Computed values

- Pt(NH₃)₄Cl₂ (I4/mmm): r2SCAN+rVV10 energy separation ΔE to the next valence band 0.84 eV
- LiNbTeO6 (R3): DFT-r2SCAN energy separation ΔE to the next valence band 0.00 eV
- NaAgTiCl6 (P312): r2SCAN+rVV10 energy separation ΔE to the next valence band 0.00 eV
- C₅H₉N₂O₈Sm (C222₁): r2SCAN+rVV10 energy separation ΔE to the next valence band 0.00 eV
- mercury tungstate (HgWO₄) (C2/c): DFT-r2SCAN energy separation ΔE to the next valence band 0.00 eV
- Rb₂HfSi₂O₇ (P2₁/m): DFT-r2SCAN energy separation ΔE to the next valence band 0.01 eV
- K₂Li₂ThS₄ (C2/m): DFT-r2SCAN energy separation ΔE to the next valence band 0.03 eV
- C₈H₄Br₃N (P2₁/c): r2SCAN+rVV10 energy separation ΔE to the next valence band 0.00 eV
- Rb2NaCo(CN)6 (P21/c): DFT-r2SCAN energy separation ΔE to the next valence band 0.00 eV
- C₉H₁₂BIO₅ (P1̄): r2SCAN+rVV10 energy separation ΔE to the next valence band 0.22 eV
- C9H27Ge4 (R-3): r2SCAN+rVV10 energy separation ΔE to the next valence band 0.00 eV
- Na₄ScIn₃S₈ (R3̄m): DFT-r2SCAN energy separation ΔE to the next valence band 0.02 eV
- ordered LiTlSe₀.₅S₁.₅ (C2): DFT-r2SCAN energy separation ΔE to the next valence band 0.04 eV
- BaTiN₂ (P4/nmm): DFT-r2SCAN energy separation ΔE to the next valence band 0.00 eV
- PbCeWO₆ (P3̄1c): DFT-r2SCAN energy separation ΔE to the next valence band 0.95 eV
- C₂H₃Cd₂N₃O₅S (C2/c): r2SCAN+rVV10 energy separation ΔE to the next valence band 0.00 eV